m-HfO₂, cobalt interstitial, charge +2, spin 1/2, about Ci symmetry, nucleus: Hf with 7 O at 2.05 to 2.23 Å and 1 Co at 2.53 Å, 2.53 Å from the atom with the most spin, mean of 2 alike; DD-PBE0 on HSE06 geometries (remark: hardly checked against measurements for such a metal; the isotropic part lacks core polarization); A_iso(¹⁷⁷Hf) -0.64 MHz; ¹⁷⁷Hf anisotropic hyperfine parameter b (A∥ = a + 2b) 0.28 MHz